Calculated properties

- Pb₃GeTe₈ (space group #89): r2SCAN (remark: doubtful: the cell and its end members may not have kept one structure) energy of mixing from PbTe2 and GeTe2 in the I4/mcm structure 8.060 meV/atom